{"formula": "TiSnSi2O8", "sg": "P3m1", "xc": "DFT (PBE)", "remark": "doubtful: it includes the strain energy of another functional's geometry", "ΔH_mix relative to TiSi3O8 (P3m1) and TiSn3O8 (P3m1) [meV atom⁻¹]": 0.992}